Computed values

[rev-vdW-DF2] WOF₄* on Si-terminated tetragonal WSi₂(112) with I* preadsorbed at 5.6 nm⁻², surface cell area 1.24 nm² (remark: the surface itself rearranges; the layer has a lower arrangement that the search missed; may include a further rebuilding of the surface): maximum W-F bond length within the adsorbate = 1.88 Å, intra-adsorbate W–O bond length = 1.69 Å